Computed values

Q: What does DFT (PBE) give for Mo₉PtTiCu (P4mm)?
A: The density of states within about 0.4 eV of the Fermi energy is 0.827 states/eV per atom.

Task: estimate the GW (G0W0@LDA) result for cubic perovskite caesium lead chloride.
Answer: computed minimum direct energy gap 3.213 eV

Q: What does DFT (PBE) give for a 2D slab of stannic selenide?
A: The valence band maximum below the vacuum level is 6.0 eV.

Q: What does PET-MAD-S 1.6 (machine-learned potential) give for Pt₂Te₂SeS (Pm)?
A: The enthalpy of formation is -0.4 eV atom⁻¹.

Task: estimate the DFT (LDA) result for a 2D slab of ordered Bi₂S₁.₅Te₁.₅.
Answer: me* 0.11 m_0

Task: estimate the DFT (PBE) result for Ba₂SnTiO₆ (P4/mmm) (+4.5% (001) biaxial strain, out-of-plane dimension fixed).
Answer: elastic strain energy 52.20 meV/atom and mean in-plane stress (negative in compression) 12.12 GPa

Task: estimate the DFT (PBEsol) result for ordered Ta₀.₂₅Nb₀.₇₅ (Fm3̄m) ((001) in-plane biaxial strain of +2%).
Answer: theoretical density 10.69 g/cc, average nearest-neighbor distance 2.852 Å, shortest Nb–X distance (X in the first shell) 2.852 Å, longest Nb bond length in the first coordination shell 2.852 Å and relative change in the (001) interplanar spacing -2.134 %

Task: estimate the DFT (PBEsol) result for Sn₂GeSiO₈ (I4̄).
Answer: elastic tensor component C44 37.89 GPa, VRH Poisson's ratio 0.368, speed of sound (longitudinal, polycrystalline) 6.561 km/s, polycrystalline transverse sound velocity 2.997 km/s and Debye temperature from elastic constants 465.4 K